## Cl substituting for Al at the Σ5 (310)[001] symmetric tilt grain boundary in IrAl with the CsCl structure, solute concentration at the boundary of 1 atom/0.85 nm²
PBEsol results
remark: not checked against measurements; the solute relaxes over 1 Å off that site
segregation energy from a substitutional site in bulk IrAl (negative if bound) (most stable site): -2.04 eV